## bare NiSi (010) substrate (Pnma axes, b < a, c), surface Ni atom (bonded to 6 Si, and to Ti of the adsorbate; 1.3 Å below the adsorbate-free surface's top heavy atom; one of 2 alike) beside reacted TiI4 (split into I2Ti (on Ni and Si), I (on Si) and I (on Ni)), surface coverage 0.89 nm⁻²
r2SCAN+rVV10 results
remark: the thin slab distorts; the surface is metastable, as it has a lower form; other products may be lower
minimum bond distance r_min(Ni–Si): 2.32 Å
d_max(Ni–Si): 2.49 Å
Ni–Ti bond length to the adsorbate: 2.98 Å